Q: What does r2SCAN give for the aluminum-fluorine pair (Al_Hf–F_i) in monoclinic HfO2 [P2_1/c] (charge -2, on the O site with 3 Hf at 2.04 to 2.14 Å)?
A: The Bader charge of one O atom 3.7 Å from the defect center (higher value of the 2 types at that distance) is -1.39 e, the Hf Bader charge (one atom, 3.8 Å from the defect center) is 2.65 e and the O Bader charge (one atom, 3.9 Å from the defect center) is -1.37 e.

Task: estimate the r2SCAN result for the vacancy-hydrogen pair (V_Si–H_i) in low quartz (O2Si) (charge -3).
Answer: average partial charge from Bader analysis of 2 oxygen atoms 2.9 Å away from the defect center -1.62 e, O Bader charge (one atom, 3.0 Å from the defect center) -1.52 e, Si Bader charge (one atom, 3.5 Å from the defect center) 3.20 e, O Bader charge (one atom, 4.2 Å from the defect center) -1.62 e, Si Bader charge (one atom, 4.3 Å from the defect center) 3.25 e and O Bader charge (one atom, 4.3 Å from the defect center) -1.55 e